Al3Zr [#139], F_i center, Al3Zr-type structure by RPBE (remark: not checked against measurements) -> defect formation energy relative to the lowest-energy F site at the Al-rich limit where a native defect becomes spontaneous 1.31 eV, defect formation energy relative to the lowest-energy F site at the Zr-rich limit where a native defect becomes spontaneous 0.00 eV, formation energy above that of the most favorable F site, for chemical potentials at the middle of their allowed range 0.09 eV
Ni2Si [Pnma], off-center F on Ni's site, the 4c Ni site whose nearest neighbor is Si at 2.29 Å by DFT (r2SCAN) (remark: not checked against measurements) -> defect formation energy relative to the lowest-energy F site at the Ni-rich limit where a native defect becomes spontaneous 0.84 eV, defect formation energy relative to the lowest-energy F site at the Si-rich limit where a native defect becomes spontaneous 0.00 eV, formation energy above that of the most favorable F site, for chemical potentials at the middle of their allowed range 0.00 eV